Relaxed structures from a DFT study of interstitial Li at the threading edge (a-type) dislocation in SiC (P63mc)

They can include metastable forms and reference structures, such as a clean host or a free molecule. Learned potentials proposed many of the starting structures, and made any amorphous part.

The defect in the dipole's cell (C240LiSi240, net moment 1 μB), relaxed in r2SCAN:
481
Lattice="13.9724 -16.1839 0.0157 16.7774 16.1839 -0.0009 0 0 10.0766" pbc="T T T"
Si 16.618 -5.838 0.011
Si 19.741 -5.758 0.016
Si 3.005 -3.272 0.004
Si 8.899 -3.33 0.009
Si 11.847 -3.197 0.011
Si 14.89 -3.144 0.015
Si 18.026 -3.05 0.023
Si 24.564 -3.042 0.016
Si 9.939 -0.522 0.01
Si 12.951 -0.444 0.014
Si 16.007 -0.383 0.034
Si 23.377 -0.259 0.046
Si 4.052 2.109 0.009
Si 7.646 2.099 0.025
Si 10.844 2.243 0.008
Si 13.926 2.31 0.01
Si 16.921 2.386 0.009
Si 9.007 4.912 0.004
Si 12.126 4.997 0.004
Si 4.804 -0.775 0.075
Si 7.108 -0.803 0.111
Si 19.165 -0.248 0.102
C 5.954 -3.475 1.847
C 21.318 -3.249 1.834
C 22.631 2.527 1.823
C 19.714 2.602 1.832
C 14.853 -13.965 1.895
C 13.502 -11.271 1.892
C 16.629 -11.316 1.906
C 10.442 -11.235 1.879
C 9.002 -8.588 1.876
C 12.041 -8.599 1.889
C 15.116 -8.589 1.9
C 18.225 -8.58 1.908
C 21.33 -8.549 1.912
C 7.482 -6.009 1.873
C 10.501 -5.96 1.885
C 13.526 -5.902 1.897
C 16.61 -5.848 1.905
C 19.731 -5.779 1.917
C 22.9 -5.78 1.908
C 8.902 -3.363 1.884
C 3.02 -3.267 1.885
C 11.846 -3.222 1.9
C 14.876 -3.163 1.908
C 18.005 -3.058 1.921
C 24.597 -3.065 1.909
C 7.289 -0.758 1.937
C 4.675 -0.684 1.925
C 1.841 -0.493 1.871
C 10.025 -0.543 1.889
C 12.961 -0.454 1.899
C 15.969 -0.39 1.916
C 26.571 -0.404 1.889
C 29.608 -0.441 1.891
C 23.587 -0.187 1.856
C 4.111 2.095 1.895
C 7.505 2.057 1.906
C 10.773 2.215 1.899
C 13.875 2.3 1.894
C 25.528 2.348 1.866
C 28.531 2.259 1.881
C 16.845 2.41 1.882
C 5.819 4.812 1.894
C 8.976 4.885 1.904
C 12.101 4.973 1.897
C 15.152 5.041 1.888
C 24.207 5.042 1.862
C 18.146 5.116 1.871
C 21.183 5.145 1.867
C 10.47 7.666 1.895
C 13.559 7.701 1.89
C 16.606 7.721 1.882
C 19.647 7.694 1.874
C 22.724 7.652 1.87
C 21.197 10.215 1.871
C 18.174 10.33 1.88
C 12.051 10.392 1.89
C 15.135 10.379 1.884
C 16.816 13.032 1.885
C 13.762 13.065 1.886
C 18.969 -0.118 1.959
Li 21.849 -1.2 2.34
Si 13.221 -14.858 2.519
Si 11.928 -12.156 2.516
Si 15.021 -12.184 2.52
Si 10.505 -9.483 2.518
Si 13.566 -9.492 2.523
Si 16.666 -9.501 2.527
Si 19.785 -9.515 2.528
Si 8.999 -6.856 2.519
Si 5.946 -6.817 2.517
Si 12.027 -6.834 2.524
Si 15.087 -6.787 2.528
Si 18.195 -6.738 2.533
Si 21.319 -6.693 2.534
Si 4.446 -4.251 2.513
Si 7.451 -4.294 2.514
Si 10.416 -4.21 2.523
Si 13.403 -4.118 2.53
Si 16.494 -4.038 2.536
Si 26.129 -3.995 2.532
Si 19.679 -3.915 2.546
Si 5.973 -1.776 2.51
Si 8.721 -1.618 2.523
Si 3.191 -1.506 2.531
Si 11.56 -1.436 2.527
Si 14.544 -1.374 2.534
Si 24.909 -1.258 2.511
Si 28.021 -1.34 2.522
Si 5.721 0.969 2.469
Si 9.282 1.179 2.509
Si 2.377 1.254 2.502
Si 12.433 1.321 2.522
Si 15.466 1.392 2.528
Si 26.942 1.367 2.509
Si 23.982 1.471 2.487
Si 18.383 1.558 2.519
Si 21.152 1.811 2.516
Si 4.211 3.911 2.501
Si 7.42 3.893 2.503
Si 10.591 4.018 2.516
Si 13.678 4.09 2.522
Si 25.67 4.091 2.506
Si 16.689 4.168 2.521
Si 19.674 4.311 2.509
Si 22.671 4.253 2.505
Si 8.928 6.719 2.519
Si 12.034 6.775 2.521
Si 15.095 6.814 2.52
Si 18.123 6.849 2.517
Si 24.237 6.773 2.511
Si 21.181 6.857 2.515
Si 19.662 9.417 2.517
Si 10.483 9.485 2.52
Si 13.583 9.489 2.518
Si 16.636 9.474 2.518
Si 15.254 12.15 2.516
Si 18.265 12.079 2.519
Si 17.071 14.806 2.512
Si 22.963 -3.947 2.551
Si 17.647 -1.259 2.554
C 5.952 -1.865 4.327
C 21.137 1.686 4.33
C 13.268 -14.864 4.419
C 11.946 -12.166 4.412
C 15.038 -12.187 4.42
C 10.507 -9.498 4.409
C 13.572 -9.5 4.419
C 16.674 -9.497 4.429
C 19.789 -9.523 4.437
C 8.999 -6.871 4.402
C 5.942 -6.83 4.397
C 12.023 -6.85 4.415
C 15.083 -6.797 4.428
C 18.207 -6.721 4.44
C 21.323 -6.688 4.442
C 4.44 -4.281 4.385
C 7.45 -4.327 4.39
C 10.409 -4.239 4.406
C 13.377 -4.138 4.424
C 16.473 -4.055 4.439
C 26.17 -4.021 4.433
C 19.718 -3.824 4.45
C 8.741 -1.696 4.402
C 3.234 -1.529 4.405
C 11.506 -1.466 4.42
C 14.456 -1.403 4.427
C 28.085 -1.359 4.417
C 17.468 -1.309 4.438
C 25.036 -1.317 4.408
Si 20.758 -0.108 4.413
C 5.662 1.052 4.416
C 9.252 1.178 4.426
C 2.414 1.258 4.413
C 12.371 1.309 4.427
C 15.394 1.372 4.429
C 23.994 1.429 4.388
C 26.989 1.35 4.405
C 18.283 1.583 4.424
C 4.214 3.922 4.411
C 7.409 3.868 4.417
C 10.574 4.007 4.42
C 13.656 4.074 4.421
C 25.67 4.068 4.401
C 16.665 4.162 4.418
C 22.669 4.213 4.384
C 19.663 4.281 4.387
C 8.92 6.708 4.422
C 12.03 6.764 4.42
C 15.091 6.804 4.415
C 18.12 6.836 4.401
C 21.177 6.839 4.392
C 24.235 6.76 4.397
C 19.661 9.402 4.395
C 10.488 9.473 4.424
C 13.594 9.475 4.416
C 16.645 9.464 4.406
C 15.286 12.136 4.408
C 18.286 12.066 4.398
C 17.125 14.788 4.407
C 22.993 -3.971 4.455
C 22.016 -1.271 4.495
Si 14.881 -13.971 5.043
Si 10.446 -11.258 5.035
Si 13.512 -11.282 5.039
Si 16.635 -11.317 5.04
Si 9 -8.602 5.037
Si 12.04 -8.614 5.041
Si 15.114 -8.597 5.044
Si 18.231 -8.577 5.049
Si 7.477 -6.029 5.039
Si 10.493 -5.979 5.042
Si 13.513 -5.917 5.046
Si 5.949 -3.521 5.044
Si 8.889 -3.419 5.048
Si 3.045 -3.282 5.032
Si 11.811 -3.241 5.045
Si 24.665 -3.081 5.046
Si 4.786 -0.703 5.001
Si 29.668 -0.452 5.048
Si 23.592 -0.356 5.003
Si 26.63 -0.424 5.033
Si 7.494 2.016 5.041
Si 4.109 2.109 5.021
Si 10.741 2.208 5.044
Si 28.559 2.243 5.037
Si 25.538 2.294 5.029
Si 22.643 2.474 5.017
Si 19.687 2.57 5.036
Si 5.817 4.803 5.032
Si 8.965 4.864 5.031
Si 12.087 4.962 5.04
Si 15.135 5.033 5.044
Si 24.207 5.025 5.029
Si 18.139 5.105 5.039
Si 21.181 5.119 5.025
Si 22.719 7.638 5.034
Si 10.47 7.656 5.037
Si 13.56 7.692 5.039
Si 16.608 7.713 5.038
Si 19.648 7.683 5.034
Si 21.195 10.2 5.036
Si 18.185 10.322 5.034
Si 12.07 10.378 5.038
Si 15.151 10.371 5.036
Si 16.852 13.023 5.033
Si 13.807 13.058 5.031
Si 21.328 -8.553 5.051
Si 16.6 -5.858 5.052
Si 22.914 -5.779 5.055
Si 19.753 -5.737 5.051
Si 14.833 -3.178 5.051
Si 17.962 -3.062 5.063
Si 21.46 -2.959 5.065
Si 7.258 -1.016 5.096
Si 9.947 -0.561 5.067
Si 1.917 -0.503 5.054
Si 12.874 -0.472 5.055
Si 15.841 -0.408 5.06
Si 18.656 -0.122 5.115
Si 13.827 2.283 5.052
Si 16.778 2.405 5.067
C 14.87 -13.966 6.937
C 13.506 -11.269 6.929
C 16.628 -11.308 6.935
C 10.443 -11.242 6.92
C 9.004 -8.577 6.917
C 12.04 -8.594 6.927
C 15.114 -8.587 6.937
C 18.231 -8.579 6.947
C 21.33 -8.55 6.949
C 7.482 -5.998 6.913
C 10.492 -5.945 6.923
C 13.517 -5.897 6.936
C 16.608 -5.85 6.949
C 5.95 -3.498 6.905
C 3.038 -3.28 6.902
C 8.865 -3.349 6.914
C 11.808 -3.218 6.929
C 14.85 -3.165 6.942
C 24.602 -3.061 6.947
C 5.128 -0.784 6.874
C 6.765 -0.808 6.889
C 2.039 -0.509 6.936
C 9.793 -0.547 6.944
C 12.849 -0.463 6.942
C 15.874 -0.406 6.95
C 26.619 -0.416 6.923
C 29.689 -0.449 6.936
C 23.579 -0.33 6.9
C 4.109 2.114 6.925
C 7.58 2.09 6.938
C 10.786 2.231 6.94
C 13.863 2.296 6.943
C 25.529 2.31 6.911
C 28.55 2.251 6.926
C 22.624 2.538 6.873
C 19.743 2.571 6.893
C 5.828 4.796 6.933
C 8.991 4.9 6.927
C 12.104 4.985 6.932
C 15.157 5.034 6.931
C 18.156 5.115 6.915
C 24.206 5.056 6.906
C 21.181 5.173 6.891
C 10.468 7.68 6.933
C 13.563 7.706 6.929
C 16.611 7.726 6.92
C 19.645 7.709 6.909
C 22.723 7.671 6.909
C 21.194 10.223 6.909
C 18.18 10.337 6.914
C 12.053 10.398 6.932
C 15.144 10.386 6.923
C 16.847 13.033 6.917
C 13.781 13.068 6.921
C 19.744 -5.746 6.951
C 22.881 -5.742 6.955
C 17.986 -3.073 6.959
C 21.31 -2.886 6.972
C 18.84 -0.297 6.973
C 16.848 2.363 6.951
Si 4.575 -2.493 7.544
Si 22.336 0.833 7.525
Si 24.135 3.322 7.538
Si 21.195 3.478 7.536
Si 16.523 -13.111 7.567
Si 13.361 -13.047 7.561
Si 11.993 -10.366 7.559
Si 15.083 -10.389 7.563
Si 18.227 -10.433 7.567
Si 8.967 -10.313 7.554
Si 7.489 -7.712 7.557
Si 10.521 -7.701 7.56
Si 13.566 -7.688 7.564
Si 16.658 -7.672 7.568
Si 19.772 -7.616 7.569
Si 22.875 -7.591 7.574
Si 5.954 -5.182 7.561
Si 8.96 -5.094 7.565
Si 11.964 -5.002 7.564
Si 15.018 -4.964 7.569
Si 18.127 -4.888 7.572
Si 24.487 -4.861 7.57
Si 21.307 -4.781 7.568
Si 7.337 -2.544 7.568
Si 10.239 -2.328 7.566
Si 13.246 -2.253 7.568
Si 16.313 -2.193 7.577
Si 26.259 -2.185 7.565
Si 19.48 -2.058 7.579
Si 23.079 -2.071 7.574
Si 3.756 0.341 7.565
Si 8.081 0.337 7.588
Si 0.565 0.447 7.556
Si 11.22 0.454 7.575
Si 14.272 0.516 7.58
Si 25.182 0.546 7.553
Si 28.22 0.483 7.562
Si 17.26 0.593 7.62
Si 20.087 0.877 7.557
Si 5.838 2.926 7.57
Si 9.12 3.092 7.561
Si 12.27 3.194 7.567
Si 27.081 3.178 7.554
Si 15.307 3.26 7.577
Si 18.243 3.383 7.558
Si 7.385 5.773 7.556
Si 10.517 5.861 7.559
Si 13.608 5.92 7.562
Si 16.637 5.975 7.559
Si 19.657 5.994 7.553
Si 22.716 5.958 7.551
Si 21.187 8.512 7.555
Si 12.017 8.599 7.558
Si 15.094 8.615 7.557
Si 18.139 8.595 7.554
Si 19.725 11.16 7.554
Si 13.632 11.29 7.554
Si 16.701 11.265 7.553
Si 18.422 13.903 7.553
Si 15.381 13.964 7.551
C 8.958 -10.303 9.435
C 7.492 -7.694 9.437
C 10.524 -7.69 9.448
C 5.959 -5.151 9.432
C 8.978 -5.076 9.447
C 4.519 -2.478 9.427
C 7.396 -2.503 9.434
C 3.568 0.369 9.433
C 8.28 0.377 9.443
C 25.061 0.571 9.428
C 20.411 0.892 9.438
C 22.051 0.864 9.413
C 27.05 3.196 9.438
C 24.108 3.335 9.408
C 18.287 3.393 9.424
C 21.2 3.534 9.4
C 16.65 5.982 9.443
C 19.66 6.014 9.432
C 22.721 5.978 9.427
C 21.192 8.524 9.436
C 15.092 8.623 9.449
C 18.135 8.603 9.442
C 19.711 11.166 9.443
C 16.684 11.275 9.447
C 18.372 13.915 9.444
C 15.332 13.972 9.446
C 14.441 -15.722 9.455
C 16.495 -13.101 9.47
C 13.328 -13.034 9.455
C 11.983 -10.354 9.45
C 15.075 -10.38 9.464
C 18.227 -10.435 9.473
C 13.569 -7.675 9.46
C 16.664 -7.664 9.47
C 19.771 -7.61 9.475
C 22.875 -7.59 9.477
C 11.981 -4.984 9.459
C 15.038 -4.948 9.468
C 18.143 -4.874 9.478
C 24.469 -4.854 9.472
C 21.306 -4.803 9.473
C 10.293 -2.303 9.455
C 13.303 -2.235 9.465
C 16.376 -2.178 9.479
C 26.204 -2.178 9.466
C 19.563 -2.054 9.506
C 23.016 -2.069 9.488
C 11.335 0.478 9.456
C 14.378 0.535 9.468
C 28.14 0.497 9.452
C 17.428 0.618 9.495
C 5.843 2.885 9.467
C 9.154 3.109 9.469
C 12.313 3.211 9.464
C 15.354 3.278 9.458
C 7.387 5.774 9.463
C 10.529 5.871 9.462
C 13.623 5.932 9.456
C 12.015 8.608 9.457
C 13.612 11.298 9.45
Si 22.581 2.545 10.032
Si 19.812 2.577 10.044
Si 14.82 -13.96 10.082
Si 13.488 -11.261 10.079
Si 16.612 -11.304 10.086
Si 10.427 -11.231 10.072
Si 9 -8.568 10.074
Si 12.037 -8.585 10.079
Si 15.111 -8.579 10.084
Si 18.229 -8.578 10.086
Si 21.331 -8.546 10.09
Si 7.483 -5.975 10.078
Si 10.502 -5.936 10.081
Si 13.529 -5.883 10.084
Si 22.884 -5.746 10.087
Si 5.95 -3.435 10.062
Si 21.303 -2.921 10.059
Si 1.907 -0.496 10.066
Si 26.511 -0.392 10.082
Si 29.602 -0.436 10.083
Si 25.482 2.325 10.062
Si 28.5 2.261 10.074
Si 5.829 4.793 10.072
Si 15.179 5.049 10.08
Si 18.178 5.124 10.07
Si 24.194 5.059 10.061
Si 21.187 5.197 10.071
Si 10.475 7.687 10.076
Si 13.566 7.717 10.077
Si 16.614 7.733 10.075
Si 19.649 7.726 10.074
Si 22.728 7.685 10.072
Si 21.198 10.245 10.075
Si 18.168 10.344 10.075
Si 12.041 10.411 10.073
Si 15.13 10.396 10.074
Si 16.808 13.047 10.075
Si 13.741 13.084 10.072

The defect in the dipole's cell (C240LiSi240, net moment 1 μB), relaxed in r2SCAN:
481
Lattice="13.9724 -16.1839 0.0157 16.7774 16.1839 -0.0009 0 0 10.0766" pbc="T T T"
Si 8.991 -8.588 0.01
Si 7.483 -5.991 0.009
Si 3.015 -3.279 0.011
Si 8.905 -3.34 0.009
Si 9.94 -0.525 0.007
Si 26.523 -0.407 0.014
Si 23.377 -0.304 0.027
Si 4.051 2.113 0.01
Si 7.639 2.101 0.023
Si 16.89 2.406 0.03
Si 19.778 2.51 0.032
Si 22.549 2.495 0.022
Si 9 4.922 0.001
Si 12.114 5.008 0.003
Si 24.175 5.027 0.014
Si 15.168 5.058 0.015
Si 18.178 5.105 0.022
Si 21.172 5.155 0.028
Si 13.568 7.72 0.004
Si 16.621 7.722 0.012
Si 19.653 7.706 0.014
Si 22.72 7.657 0.012
Si 21.204 10.231 0.008
Si 18.179 10.333 0.008
Si 15.144 10.388 0.004
Si 16.823 13.039 0.004
Si 13.763 13.075 -0.001
Si 4.811 -0.777 0.079
Si 7.114 -0.809 0.113
Li 19.688 -1.769 1.541
C 14.852 -13.965 1.9
C 10.429 -11.257 1.893
C 13.499 -11.272 1.898
C 16.63 -11.305 1.906
C 8.99 -8.614 1.889
C 12.039 -8.606 1.893
C 15.121 -8.576 1.898
C 18.235 -8.554 1.902
C 21.338 -8.531 1.906
C 7.479 -6.031 1.881
C 10.503 -5.973 1.888
C 13.536 -5.896 1.891
C 16.633 -5.813 1.893
C 19.783 -5.743 1.902
C 22.898 -5.717 1.903
C 5.962 -3.483 1.853
C 8.911 -3.378 1.885
C 3.031 -3.274 1.892
C 11.859 -3.225 1.894
C 14.907 -3.141 1.89
C 18.116 -3.066 1.885
C 24.643 -3.072 1.9
C 21.405 -2.85 1.887
C 7.302 -0.771 1.936
C 4.683 -0.684 1.93
C 1.849 -0.496 1.877
C 10.029 -0.548 1.885
C 12.958 -0.444 1.888
C 26.58 -0.416 1.901
C 29.615 -0.447 1.899
C 15.904 -0.308 1.857
C 23.566 -0.316 1.899
C 4.106 2.101 1.897
C 7.493 2.058 1.905
C 10.752 2.22 1.894
C 28.527 2.249 1.894
C 13.827 2.332 1.885
C 25.509 2.303 1.887
C 19.671 2.388 1.9
C 22.569 2.432 1.887
C 16.782 2.46 1.903
C 5.816 4.825 1.892
C 8.968 4.896 1.901
C 12.081 4.994 1.895
C 24.177 4.993 1.892
C 15.134 5.064 1.898
C 18.159 5.073 1.898
C 21.155 5.066 1.898
C 22.711 7.611 1.888
C 10.462 7.694 1.894
C 13.558 7.71 1.894
C 16.618 7.704 1.895
C 19.654 7.667 1.891
C 21.203 10.198 1.881
C 18.186 10.317 1.891
C 12.064 10.393 1.888
C 15.148 10.371 1.891
C 16.831 13.025 1.891
C 13.783 13.059 1.89
Si 17.667 -0.783 2.435
Si 13.224 -14.861 2.528
Si 11.925 -12.162 2.527
Si 15.022 -12.18 2.524
Si 10.501 -9.497 2.527
Si 13.57 -9.488 2.525
Si 16.672 -9.483 2.523
Si 19.79 -9.497 2.523
Si 8.999 -6.876 2.526
Si 5.944 -6.848 2.528
Si 12.036 -6.836 2.523
Si 15.106 -6.764 2.519
Si 18.216 -6.702 2.52
Si 21.339 -6.673 2.526
Si 4.456 -4.264 2.52
Si 7.457 -4.311 2.518
Si 10.429 -4.22 2.521
Si 13.43 -4.107 2.519
Si 16.559 -3.968 2.514
Si 26.156 -4.008 2.532
Si 22.977 -3.871 2.527
Si 5.983 -1.78 2.513
Si 8.732 -1.632 2.521
Si 3.2 -1.51 2.537
Si 11.569 -1.436 2.518
Si 14.559 -1.356 2.512
Si 24.978 -1.304 2.529
Si 28.037 -1.35 2.531
Si 5.707 0.98 2.473
Si 9.269 1.173 2.505
Si 2.377 1.255 2.507
Si 12.411 1.329 2.514
Si 15.401 1.446 2.514
Si 23.963 1.449 2.527
Si 26.944 1.354 2.53
Si 21.122 1.469 2.538
Si 4.209 3.921 2.501
Si 7.414 3.901 2.5
Si 10.579 4.026 2.512
Si 13.656 4.113 2.521
Si 25.652 4.066 2.528
Si 16.663 4.188 2.539
Si 19.66 4.174 2.536
Si 22.638 4.163 2.535
Si 8.927 6.733 2.515
Si 24.224 6.732 2.529
Si 12.025 6.795 2.52
Si 15.091 6.822 2.529
Si 18.136 6.814 2.534
Si 21.169 6.796 2.536
Si 19.671 9.394 2.53
Si 10.48 9.519 2.515
Si 13.591 9.488 2.522
Si 16.649 9.46 2.527
Si 15.272 12.14 2.522
Si 18.279 12.068 2.526
Si 17.081 14.8 2.519
Si 19.719 -3.91 2.555
Si 21.887 -0.927 2.561
Si 18.21 1.524 2.655
C 5.962 -1.87 4.33
C 13.267 -14.867 4.428
C 11.945 -12.171 4.423
C 15.039 -12.185 4.424
C 10.508 -9.509 4.418
C 13.577 -9.497 4.421
C 16.68 -9.485 4.426
C 19.793 -9.507 4.432
C 5.945 -6.852 4.409
C 9.001 -6.891 4.41
C 12.033 -6.852 4.415
C 15.097 -6.78 4.419
C 18.222 -6.698 4.428
C 21.333 -6.664 4.433
C 4.449 -4.292 4.392
C 7.458 -4.34 4.394
C 10.421 -4.249 4.405
C 13.396 -4.127 4.414
C 16.498 -4.015 4.414
C 26.174 -4.011 4.433
C 22.975 -3.874 4.436
C 19.74 -3.811 4.441
C 8.758 -1.71 4.401
C 3.242 -1.533 4.411
C 11.527 -1.466 4.411
C 14.509 -1.382 4.406
C 28.075 -1.361 4.427
C 24.992 -1.31 4.423
C 17.613 -1.216 4.357
C 5.652 1.058 4.417
C 9.247 1.174 4.422
C 2.413 1.258 4.418
C 12.369 1.316 4.42
C 26.983 1.344 4.424
C 15.395 1.398 4.419
C 23.99 1.42 4.42
C 21.091 1.481 4.439
C 4.213 3.929 4.411
C 7.406 3.874 4.415
C 10.568 4.014 4.416
C 13.646 4.089 4.421
C 22.64 4.146 4.417
C 25.664 4.051 4.422
C 16.659 4.168 4.433
C 19.671 4.244 4.412
C 8.92 6.722 4.418
C 24.226 6.723 4.416
C 12.022 6.783 4.42
C 15.089 6.81 4.423
C 18.126 6.817 4.418
C 21.178 6.808 4.414
C 19.668 9.385 4.408
C 10.48 9.512 4.42
C 13.597 9.482 4.419
C 16.653 9.456 4.415
C 15.294 12.133 4.414
C 18.295 12.058 4.406
C 17.127 14.784 4.414
C 21.794 -1.021 4.473
C 18.3 1.604 4.529
C 20.733 0.033 4.739
Si 14.883 -13.97 5.048
Si 10.442 -11.267 5.049
Si 13.514 -11.28 5.044
Si 16.637 -11.308 5.039
Si 8.994 -8.624 5.048
Si 12.042 -8.616 5.044
Si 15.121 -8.584 5.04
Si 18.237 -8.56 5.042
Si 21.333 -8.536 5.045
Si 7.48 -6.045 5.046
Si 10.498 -5.99 5.044
Si 13.523 -5.908 5.039
Si 16.613 -5.827 5.033
Si 19.766 -5.718 5.046
Si 22.904 -5.728 5.044
Si 5.958 -3.53 5.049
Si 8.9 -3.433 5.049
Si 3.055 -3.289 5.039
Si 11.824 -3.242 5.038
Si 14.856 -3.158 5.031
Si 17.987 -3.002 4.998
Si 4.798 -0.703 5.003
Si 12.9 -0.465 5.04
Si 15.913 -0.373 5.024
Si 7.488 2.016 5.038
Si 4.108 2.114 5.023
Si 10.737 2.211 5.038
Si 13.824 2.296 5.046
Si 5.818 4.813 5.029
Si 8.962 4.873 5.028
Si 12.079 4.974 5.038
Si 22.717 7.614 5.05
Si 10.463 7.679 5.034
Si 13.56 7.698 5.043
Si 16.615 7.702 5.048
Si 21.201 10.186 5.046
Si 18.194 10.311 5.043
Si 12.074 10.388 5.038
Si 15.16 10.366 5.042
Si 16.862 13.016 5.04
Si 13.815 13.055 5.037
Si 24.667 -3.07 5.051
Si 21.418 -2.878 5.051
Si 7.277 -1.036 5.101
Si 9.961 -0.565 5.062
Si 1.923 -0.506 5.059
Si 29.67 -0.455 5.056
Si 26.619 -0.423 5.051
Si 23.56 -0.318 5.051
Si 18.874 -0.086 5.11
Si 28.559 2.239 5.05
Si 25.532 2.287 5.057
Si 16.781 2.419 5.098
Si 22.585 2.402 5.061
Si 19.713 2.552 5.09
Si 15.13 5.038 5.054
Si 24.184 4.982 5.052
Si 18.144 5.082 5.057
Si 21.174 5.088 5.052
Si 19.652 7.664 5.051
C 14.87 -13.966 6.942
C 10.437 -11.254 6.935
C 13.504 -11.27 6.934
C 16.628 -11.302 6.935
C 9 -8.595 6.928
C 12.039 -8.599 6.931
C 15.116 -8.581 6.933
C 18.234 -8.564 6.94
C 21.332 -8.534 6.944
C 7.484 -6.013 6.921
C 10.493 -5.955 6.926
C 13.521 -5.895 6.93
C 16.612 -5.838 6.929
C 19.756 -5.727 6.941
C 22.884 -5.714 6.944
C 5.956 -3.507 6.91
C 8.871 -3.359 6.915
C 3.046 -3.287 6.909
C 11.814 -3.22 6.923
C 14.858 -3.156 6.925
C 17.994 -3.056 6.912
C 24.616 -3.061 6.945
C 21.32 -2.845 6.947
C 5.136 -0.788 6.877
C 6.773 -0.813 6.89
C 9.797 -0.55 6.939
C 2.044 -0.511 6.941
C 12.852 -0.461 6.925
C 29.69 -0.453 6.944
C 15.881 -0.397 6.919
C 26.613 -0.42 6.939
C 23.564 -0.332 6.928
C 4.108 2.117 6.927
C 7.576 2.093 6.936
C 10.778 2.235 6.934
C 28.546 2.246 6.939
C 13.853 2.309 6.936
C 25.52 2.296 6.94
C 22.613 2.508 6.926
C 19.739 2.558 6.948
C 5.827 4.806 6.931
C 8.986 4.91 6.923
C 12.096 4.997 6.93
C 15.15 5.042 6.941
C 24.196 5.029 6.93
C 18.156 5.103 6.936
C 21.176 5.144 6.923
C 22.721 7.649 6.926
C 10.465 7.697 6.93
C 13.564 7.711 6.933
C 16.616 7.719 6.931
C 19.649 7.693 6.926
C 21.199 10.21 6.919
C 18.188 10.328 6.923
C 12.06 10.403 6.931
C 15.153 10.382 6.929
C 16.857 13.028 6.923
C 13.793 13.065 6.926
C 18.849 -0.308 6.978
C 16.83 2.38 6.97
Si 18.129 -4.872 7.541
Si 4.584 -2.498 7.549
Si 16.325 -2.181 7.549
Si 16.524 -13.106 7.569
Si 13.361 -13.048 7.569
Si 11.989 -10.37 7.566
Si 15.082 -10.384 7.563
Si 18.227 -10.421 7.564
Si 8.955 -10.331 7.57
Si 7.485 -7.728 7.569
Si 10.517 -7.712 7.566
Si 13.565 -7.686 7.562
Si 16.659 -7.658 7.559
Si 19.776 -7.599 7.562
Si 22.875 -7.572 7.567
Si 5.958 -5.191 7.568
Si 8.961 -5.105 7.569
Si 11.966 -5.005 7.56
Si 15.022 -4.954 7.555
Si 24.498 -4.857 7.566
Si 21.313 -4.755 7.558
Si 7.345 -2.553 7.571
Si 10.245 -2.333 7.563
Si 13.253 -2.25 7.555
Si 26.272 -2.192 7.568
Si 19.484 -2.059 7.555
Si 23.093 -2.078 7.562
Si 3.763 0.34 7.568
Si 8.085 0.337 7.586
Si 0.571 0.446 7.562
Si 11.221 0.456 7.566
Si 14.269 0.526 7.554
Si 25.172 0.536 7.574
Si 28.222 0.478 7.572
Si 17.254 0.608 7.583
Si 22.307 0.812 7.581
Si 20.081 0.857 7.582
Si 5.836 2.932 7.568
Si 9.114 3.098 7.557
Si 12.259 3.203 7.561
Si 27.075 3.168 7.571
Si 15.294 3.269 7.588
Si 24.118 3.299 7.575
Si 18.239 3.374 7.593
Si 21.184 3.452 7.593
Si 7.384 5.785 7.552
Si 10.511 5.873 7.555
Si 13.604 5.926 7.566
Si 22.707 5.935 7.575
Si 16.638 5.967 7.574
Si 19.656 5.977 7.577
Si 21.189 8.498 7.569
Si 12.021 8.605 7.558
Si 15.101 8.611 7.564
Si 18.146 8.584 7.567
Si 19.733 11.152 7.562
Si 13.644 11.286 7.558
Si 16.712 11.258 7.561
Si 18.432 13.898 7.559
Si 15.393 13.958 7.556
C 7.484 -7.715 9.45
C 5.962 -5.161 9.439
C 18.146 -4.881 9.445
C 4.527 -2.483 9.432
C 7.402 -2.51 9.437
C 3.574 0.369 9.437
C 8.278 0.378 9.442
C 0.473 0.459 9.445
C 11.327 0.482 9.448
C 14.353 0.551 9.44
C 24.079 3.297 9.448
C 21.193 8.509 9.45
C 18.382 13.911 9.45
C 16.494 -13.097 9.472
C 13.323 -13.038 9.464
C 11.974 -10.363 9.459
C 15.07 -10.377 9.465
C 18.226 -10.422 9.471
C 8.941 -10.327 9.454
C 10.516 -7.705 9.454
C 13.566 -7.676 9.459
C 16.663 -7.657 9.462
C 19.776 -7.592 9.469
C 22.876 -7.568 9.472
C 8.977 -5.089 9.451
C 11.981 -4.989 9.456
C 15.042 -4.942 9.456
C 24.487 -4.854 9.467
C 21.324 -4.768 9.468
C 10.296 -2.308 9.452
C 13.306 -2.231 9.454
C 16.388 -2.169 9.458
C 26.227 -2.186 9.468
C 19.583 -2.106 9.451
C 23.054 -2.089 9.465
C 25.048 0.545 9.464
C 28.14 0.487 9.463
C 17.372 0.654 9.459
C 20.368 0.841 9.476
C 22.013 0.807 9.476
C 5.838 2.893 9.466
C 9.143 3.117 9.465
C 12.293 3.224 9.456
C 27.037 3.178 9.457
C 15.331 3.293 9.468
C 18.281 3.377 9.461
C 21.173 3.483 9.462
C 7.384 5.788 9.459
C 10.519 5.887 9.459
C 13.614 5.94 9.459
C 22.705 5.946 9.453
C 16.652 5.973 9.46
C 19.659 5.993 9.455
C 12.019 8.613 9.456
C 15.099 8.618 9.457
C 18.143 8.591 9.455
C 19.72 11.158 9.452
C 13.627 11.294 9.454
C 16.696 11.268 9.455
C 15.346 13.966 9.452
Si 21.362 -2.913 10.04
Si 14.821 -13.96 10.087
Si 13.484 -11.263 10.085
Si 16.611 -11.297 10.085
Si 10.417 -11.244 10.086
Si 12.034 -8.591 10.083
Si 15.112 -8.573 10.081
Si 18.231 -8.561 10.08
Si 21.332 -8.53 10.084
Si 10.502 -5.946 10.082
Si 13.534 -5.88 10.078
Si 16.624 -5.829 10.075
Si 19.754 -5.735 10.074
Si 22.891 -5.726 10.08
Si 5.957 -3.443 10.068
Si 11.854 -3.199 10.082
Si 14.902 -3.133 10.076
Si 18.035 -3.073 10.073
Si 24.6 -3.053 10.082
Si 1.915 -0.499 10.071
Si 12.945 -0.437 10.079
Si 15.968 -0.365 10.073
Si 29.611 -0.442 10.09
Si 19 -0.282 10.065
Si 10.831 2.248 10.079
Si 13.9 2.324 10.078
Si 25.467 2.308 10.085
Si 28.497 2.254 10.086
Si 5.826 4.805 10.069
Si 10.472 7.702 10.074
Si 12.054 10.409 10.072
